clean TiN (100) facet, MoO2Cl2 adsorbed on a full inhibitor layer of methanesulfonic acid (bound by MeSO3H → CH3SO3* + ½ H2; 5.6 per nm²), in-plane cell area 1.78 nm²
functional: r2SCAN+rVV10
remark: not checked against measurements; its electronic state is in doubt
molecular adsorption energy (negative if bound): -0.45 eV

a-HfO2 slab with 6.7 surface OH per nm², reaction O-H* + Y(MeCp)3 → O-Y(MeCp)2* + MeCpH (Y(MeCp)3 = tris(methylcyclopentadienyl)yttrium), 1.19 nm² periodic slab, gas held at 10 Pa
functional: transition-state theory on HSE06-D3(BJ)//r2SCAN+rVV10
remark: r2SCAN+rVV10 missed its lab check on sticking probabilities; a lower path may exist; crowded by its periodic images; one patch of a glass that a learned potential made
log10 of the net rate per site in s⁻¹, ignoring competing reactions (150 °C): 4.1
log10 of the net rate per site in s⁻¹, ignoring competing reactions (250 °C): 4.1
log10 of the net rate per site in s⁻¹, ignoring competing reactions (350 °C): 4.1
log10 of the net rate per site in s⁻¹, ignoring competing reactions (450 °C): 3.9

bare Cu(111) slab, bis(acetylacetonato)dioxomolybdenum adsorbed, in-plane cell area 1.48 nm²
functional: rev-vdW-DF2//r2SCAN+rVV10
remark: this method missed its lab check on desorption
molecular adsorption energy (negative if bound): -1.37 eV

clean (001) surface of C54-TiSi2, reaction C4H10O3P* + H2 → BuPO3H2 + H* at a full inhibitor layer of butylphosphonic acid (bound by BuPO3H2 → PC4H10O3* + H*; 3.8 per nm²), 1.57 nm² periodic slab, gas held at 10 Pa
functional: transition-state theory on rev-vdW-DF2//r2SCAN+rVV10
remark: r2SCAN+rVV10 missed its lab check on layers' densities and losses; may be too slow, as its settled product isn't used; the slab has a lower form
Arrhenius activation energy of desorption of the gaseous product (250 °C): 2.86 eV
log10 of the rate constant of desorption of the gaseous product in s⁻¹ (250 °C): -7.1

a-SiO2 slab with 4.1 surface OH per nm², reaction [C7H5O2]* + Ru(tmm)(CO)3 → [C7H5O2]Ru(tmm)(CO)2* + CO (Ru(tmm)(CO)3 = tricarbonyl(trimethylenemethane)ruthenium) at a full inhibitor layer of benzoic acid (bound by PhCOOH + OH* → C7H5O2* + H2O; 3.4 per nm²), 1.45 nm² periodic slab, gas held at 10 Pa
functional: transition-state theory on ωB97M-V//r2SCAN+rVV10
remark: not checked against measurements; one patch of a glass that a learned potential made; the slab has a lower form; with estimated vibrations
Arrhenius activation energy of the reaction from the adsorbed state (250 °C): 1.82 eV
log10 of the rate constant of the reaction from the adsorbed state in s⁻¹ (250 °C): -5.6
log10 of the reverse rate constant in s⁻¹ (250 °C): 7.7
log10 of the reaction probability per collision (250 °C): -17.5

bare Co(0001) slab, reaction CoCp2 → Co(C5H5)* + C5H5* (CoCp2 = bis(cyclopentadienyl)cobalt) at a full inhibitor layer of butanethiol (bound by BuSH → C4H9S* + ½ H2; 6.1 per nm²), less one molecule per cell,, 1.47 nm² periodic slab, gas held at 10 Pa
functional: transition-state theory on rev-vdW-DF2//r2SCAN+rVV10
remark: not checked against measurements; a surface atom is drawn up, over an unknown barrier; from a constrained structure, not a true saddle; its electronic state is in doubt; the inhibitors move aside, over an unknown barrier; with estimated vibrations
log10 of the rate constant of the reaction from the adsorbed state in s⁻¹ (250 °C): -32.3

wurtzite CoO(0001) with 5.7 bridging OH per nm² (a model of cobalt's native oxide), reaction Ru(acac)2(CO)2 → Ru(acac)(CO)2* + acac* (Ru(acac)2(CO)2 = bis(acetylacetonato)dicarbonylruthenium), 1.40 nm² cell
functional: r2SCAN+rVV10
remark: this method missed its lab check on barriers; a lower path may exist; a lower, reacted state exists
activation barrier (from the adsorbed state): 1.11 eV

Ru(0001) with a disordered RuO2 skin carrying 3.8 OH/nm² (standing in for native Ru oxide) relative to amorphous SiO2 carrying 4.1 OH/nm², initial uptake of bis(tert-butylimido)bis(dimethylamido)molybdenum with no inhibitor, precursor partial pressure 10 Pa
functional: transition-state theory on optB88-vdW//r2SCAN+rVV10 (no better than guessing on published processes)
remark: r2SCAN+rVV10 missed its lab check on sticking probabilities; first steps on ideal surfaces, not a film's selectivity; one patch of a glass that a learned potential made; the slab has a lower form; this approach missed its lab check on selectivity; uptake on SiO2 may be too high; uptake on oxidised Ru may be too high
log10 of the uptake rate on oxidised Ru over that on SiO2 (150 °C): 0.0
log10 of the uptake rate on oxidised Ru over that on SiO2 (250 °C): 0.0
log10 of the uptake rate on oxidised Ru over that on SiO2 (350 °C): 0.0

amorphous Al2O3 with 7.2 OH per nm², reaction O-H* + InMe3 → O-InMe2* + CH4 (InMe3 = trimethylindium) at a full inhibitor layer of (dimethylamino)trimethylsilane (bound by SiMe3(NMe2) + H* → SiC3H9* + C2H7N; 2.7 per nm²), 1.11 nm² cell, gas at 10 Pa
functional: transition-state theory on r2SCAN+rVV10
remark: not checked against measurements; from a constrained structure, not a true saddle; one patch of a glass that a learned potential made; the slab has a lower form; with estimated vibrations
Arrhenius activation energy of the reaction from the adsorbed state (250 °C): 0.86 eV
log10 of the prefactor of the reaction from the adsorbed state in s⁻¹ (250 °C): 11.3
log10 of the rate constant of the reaction from the adsorbed state in s⁻¹ (250 °C): 3.1
log10 of the reverse rate constant in s⁻¹ (250 °C): -10.6
log10 of the reaction probability per collision (250 °C): -7.6

bare (010) surface plane of NiSi (Pnma indexing, shortest cell edge along b), (cyclopentadienyl)tris(dimethylamido)hafnium adsorbed, in-plane cell area 1.13 nm²
functional: optB88-vdW//r2SCAN+rVV10
remark: not checked against measurements; the slab has a lower form
molecular adsorption energy (negative if bound): -1.87 eV

bare W(110) slab, reaction [C4H9S]* + HfI4 → I* + [C4H9S]HfI3 at a full inhibitor layer of butanethiol (bound by BuSH → C4H9S* + ½ H2; 6.1 per nm²), less one molecule per cell,, in-plane cell area 1.48 nm²
functional: optB88-vdW//r2SCAN+rVV10
remark: not checked against measurements; the reference layer relaxed to a lower form
reaction energy (from the separated reactants to the adsorbed products): 0.33 eV
reaction energy (from the separated reactants to the separated products): 1.15 eV

H/4H-SiC(0001) (one H on every first-layer Si), bis(ethylbenzene)molybdenum adsorbed, 0.98 nm² periodic slab, gas held at 10 Pa
functional: transition-state theory on r2SCAN+rVV10
remark: not checked against measurements; a structure isn't fully relaxed; crowded by its periodic images; on the hexagonally stacked one of this polytype's two terraces
log10 of the equilibrium fractional coverage by the intact molecule, ignoring reactions (250 °C): -7.5

a-MoO3 with 4.1 OH/nm² (Mo native oxide model), reaction [C4H10O3P]* + Ru(tmm)(CO)3 → [C4H10O3P]Ru(tmm)(CO)2* + CO (Ru(tmm)(CO)3 = tricarbonyl(trimethylenemethane)ruthenium) at a full inhibitor layer of butylphosphonic acid (bound by BuPO3H2 + OH* → PC4H10O3* + H2O; 3.4 per nm²), less one molecule per cell,, 1.46 nm² periodic slab, gas held at 10 Pa
functional: transition-state theory on rev-vdW-DF2//r2SCAN+rVV10
remark: not checked against measurements; a structure isn't fully relaxed; from a constrained structure, not a true saddle; its electronic state is in doubt; may be too low, as electrons probably enter the slab's coarsely sampled conduction band; one patch of a glass that a learned potential made; the reference layer relaxed to a lower form; with estimated vibrations
log10 of the net rate per site in s⁻¹, ignoring competing reactions (150 °C): -16.3
log10 of the net rate per site in s⁻¹, ignoring competing reactions (250 °C): -13.3
log10 of the net rate per site in s⁻¹, ignoring competing reactions (350 °C): -11.2

amorphous Si3N4 with surface densities of 4.3 NH2 and 4.3 NH per nm², bis(hexafluoroacetylacetonato)copper adsorbed, in-plane cell area 2.33 nm²
functional: r2SCAN+rVV10
remark: a lower, reacted state exists; one patch of a glass that a learned potential made; the slab has a lower form
shortest distance from the molecule's Cu to the surface's N: 2.23 Å
shortest distance from the molecule's F to the surface's H: 2.14 Å
net Bader charge of the adsorbed molecule: -0.19 e

amorphous TiO2 with 4.1 OH per nm², reaction Ru(acac)2(CO)2 → RuC12H14O6* (in which its C bonds to the surface's O; Ru(acac)2(CO)2 = bis(acetylacetonato)dicarbonylruthenium), 1.46 nm² cell
functional: HSE06-D3(BJ)//r2SCAN+rVV10
remark: r2SCAN+rVV10 missed its lab check on barriers; one patch of a glass that a learned potential made
transition-state energy (relative to the separated reactants): -0.26 eV

2×1 reconstruction of Si(100) with one NH2 and one H coadsorbed on each dimer and NH2 at the same end of every dimer in a row, reaction N-H* + MoO2Cl2 → N-MoOCl2(OH)*, 1.18 nm² periodic slab, gas held at 10 Pa
functional: transition-state theory on optB88-vdW//r2SCAN+rVV10
remark: r2SCAN+rVV10 missed its lab check on sticking probabilities; a spin crossing wasn't calculated; other bonds change too; the saddle may be that of another motion
log10 of the rate constant of the reaction from the adsorbed state in s⁻¹ (250 °C): 8.1

hydroxylated rutile SnO2(110), with 4.7 terminal OH and 4.7 bridging OH per nm², reaction O-H* + MoO2Cl2 → O-MoO2Cl* + HCl at a full inhibitor layer of (dimethylamino)trimethylsilane (bound by SiMe3(NMe2) + H* → SiC3H9* + C2H7N; 2.3 per nm²), less one molecule per cell,, in-plane cell area 1.29 nm²
functional: r2SCAN+rVV10
remark: not checked against measurements; sensitive to the slab's thickness
transition-state energy (relative to the separated reactants): -0.32 eV
activation barrier (from the adsorbed state): 0.67 eV
shift of the transition-state energy by the inhibitor (inhibited less uninhibited surface, each at its best site): 0.00 eV
reaction energy (from the separated reactants to the adsorbed products): -0.63 eV
reaction energy (from the separated reactants to the separated products): -0.24 eV

Ru(0001) surface covered by disordered RuO2 with 3.8 OH/nm² (Ru native-oxide model), reaction Ru(EtCp)2 → C14H17Ru* + H* (by C-H scission, and then H2O leaves to the gas; Ru(EtCp)2 = bis(ethylcyclopentadienyl)ruthenium) at a full inhibitor layer of pyridine (bound by pyridine → pyridine*; 1.9 per nm²), 1.57 nm² periodic slab, gas held at 10 Pa
functional: transition-state theory on rev-vdW-DF2//r2SCAN+rVV10
remark: not checked against measurements; its electronic state is in doubt; one patch of a glass that a learned potential made; the reference layer relaxed to a lower form; with estimated vibrations
Arrhenius activation energy of the reaction from the adsorbed state (250 °C): 1.09 eV
log10 of the rate constant of the reaction from the adsorbed state in s⁻¹ (250 °C): 3.1
log10 of the reverse rate constant in s⁻¹ (250 °C): 9.9
Arrhenius activation energy of desorption of the gaseous product (250 °C): 0.53 eV
log10 of the rate constant of desorption of the gaseous product in s⁻¹ (250 °C): 8.3
log10 of the reaction probability per collision (250 °C): -8.8

hydroxylated monoclinic ZrO2(-111), with 4.5 bridging OH per nm², carrying the product of O-H* + Ru(PhEt)(Et-chd) → O-Ru(PhEt)(Et-chd·H)*, reaction Ru(PhEt)(Et-chd·H)* + H2 → Ru(Et-chd·H)(H2)* + PhEt (with further changes of bonds, with the co-reactant's H-H bond parted), in-plane cell area 1.33 nm²
functional: ωB97M-V//r2SCAN+rVV10
remark: not checked against measurements; other bonds change too
reaction energy (from the separated reactants to the adsorbed products): -0.22 eV
reaction energy (from the separated reactants to the separated products): 0.61 eV
desorption energy of the gaseous product: 0.83 eV

bare cubic TaN(100), distorted, reaction Mo(C6H6)2 → Mo(C6H6)* + C6H6*, 1.54 nm² cell, gas at 10 Pa
functional: transition-state theory on rev-vdW-DF2//r2SCAN+rVV10
remark: this method missed its lab check on sticking probabilities; a lower, reacted state exists; a structure isn't fully relaxed; crowded by its periodic images; from a constrained structure, not a true saddle; its electronic state is in doubt; the ideal slab's distortion is peculiar to this cell; with estimated vibrations
log10 of the net rate per site in s⁻¹, ignoring competing reactions (150 °C): 4.2
log10 of the net rate per site in s⁻¹, ignoring competing reactions (250 °C): 4.2
log10 of the net rate per site in s⁻¹, ignoring competing reactions (350 °C): 4.1
log10 of the net rate per site in s⁻¹, ignoring competing reactions (450 °C): 4.0

bare CoSi2(111) slab with a Si-Co-Si top trilayer, reaction HfCl4 → HfCl3* + Cl* at a full inhibitor layer of butanethiol (bound by BuSH → C4H9S* + H*; 3.6 per nm²), 1.10 nm² periodic slab, gas held at 10 Pa
functional: transition-state theory on r2SCAN+rVV10
remark: not checked against measurements; an unconfirmed saddle; with estimated vibrations
log10 of the prefactor of the reaction from the adsorbed state in s⁻¹ (250 °C): 12.6
log10 of the rate constant of the reaction from the adsorbed state in s⁻¹ (250 °C): 6.2

bare Ru(0001) slab, reaction Ru(tmm)(CO)3 → Ru(tmm)(CO)2* + CO* (Ru(tmm)(CO)3 = tricarbonyl(trimethylenemethane)ruthenium) at a full inhibitor layer of butyltrihydroxysilane (bound by Si(nBu)(OH)3 → SiC4H11O3* + ½ H2; 5.1 per nm²), less one molecule per cell,, in-plane cell area 1.57 nm²
functional: optB88-vdW//r2SCAN+rVV10
remark: not checked against measurements; the reference layer relaxed to a lower form; the top may be a constrained point on the way into the layer
transition-state energy (relative to the separated reactants): 0.12 eV
shift of the transition-state energy by the inhibitor (inhibited less uninhibited surface, each at its best site): 3.27 eV